DFT results

[HSE06@PBE] HfSSe, sheet, +1% biaxial strain in its plane (remark: doubtful): conduction band minimum below the vacuum level = 4.53 eV
[DFT-r2SCAN] Sb2SeTe2, two-dimensional structure, +1% biaxial strain in its plane: conduction band minimum below the vacuum level = 4.48 eV
[PBE+D3(BJ)] diantimony tritelluride, two-dimensional structure, +1% biaxial strain in its plane: conduction band minimum below the vacuum level = 4.29 eV
[r²SCAN+D4] indium(II) sulfide, two-dimensional structure: conduction band minimum below the vacuum level = 4.49 eV
[DFT-PBEsol] tungsten(IV) sulfide, two-dimensional structure: conduction band minimum below the vacuum level = 3.77 eV
[DFT-PBE] ZrSeTe, sheet: conduction band minimum below the vacuum level = 5.31 eV
[DFT-PBEsol] ordered Bi2S1.5Te1.5, two-dimensional structure, +0.8% biaxial strain in its plane: conduction band minimum below the vacuum level = 5.16 eV
[DFT-PBEsol] SnPt2S2Te3Se, two-dimensional structure, +2.4% uniaxial strain along a shortest lattice vector, other dimensions held (remark: doubtful): conduction band minimum below the vacuum level = 4.15 eV
[DFT-PBE] vanadium(IV) sulfide, two-dimensional structure: conduction band minimum below the vacuum level = 5.89 eV
[DFT-PBEsol] In2Ga2SSe3, two-dimensional structure, -1.5% biaxial strain in its plane (remark: doubtful): conduction band minimum below the vacuum level = 4.08 eV
[DFT (LDA)] In2BiSbSe3Te3, sheet (remark: doubtful): conduction band minimum below the vacuum level = 5.32 eV
[rev-vdW-DF2] HfZrP2ICl, two-dimensional structure: conduction band minimum below the vacuum level = 4.63 eV
[DFT-PBE] GeSe, sheet, +1% biaxial strain in its plane: conduction band minimum below the vacuum level = 3.49 eV
[DFT-PBE] ZrSe2, sheet, -2.4% uniaxial strain along a shortest lattice vector: conduction band minimum below the vacuum level = 5.18 eV
[DFT-PBEsol] ordered W0.5Mo0.5S2, two-dimensional structure, +1.5% biaxial strain in its plane: conduction band minimum below the vacuum level = 4.26 eV
[DFT-PBEsol] SnHgBi4Te8, two-dimensional structure (remark: doubtful): conduction band minimum below the vacuum level = 4.98 eV
[DFT-PBE] Hf4PtS8TeSe, two-dimensional structure, +2.25% biaxial strain in its plane: conduction band minimum below the vacuum level = 5.03 eV
[DFT-PBE] ordered TiSe0.25S1.75, two-dimensional structure, +1.5% uniaxial strain along a shortest lattice vector (remark: doubtful: the cells may differ in a second way, such as a distortion that only some of them made, so their differences needn't come from the stated change): conduction band minimum below the vacuum level = 5.60 eV
[DFT (LDA)] MoSeTe, two-dimensional structure, +2.4% biaxial strain in its plane (remark: doubtful): conduction band minimum below the vacuum level = 4.67 eV
[r²SCAN+rVV10] ordered WSe1.5Te0.5, two-dimensional structure (remark: doubtful): conduction band minimum below the vacuum level = 3.90 eV
[DFT (LDA)] zirconium disulphide, two-dimensional structure: conduction band minimum below the vacuum level = 5.47 eV
[HSE06@PBE] Ge5SnO6, two-dimensional structure (remark: doubtful): conduction band minimum below the vacuum level = 2.40 eV
[DFT-r2SCAN] W2Mo2S5Se3, two-dimensional structure, +3.6% uniaxial strain in its plane, at right angles to a shortest lattice vector (remark: doubtful): conduction band minimum below the vacuum level = 4.03 eV
[DFT-PBEsol] MgGeI4, two-dimensional structure: conduction band minimum below the vacuum level = 3.39 eV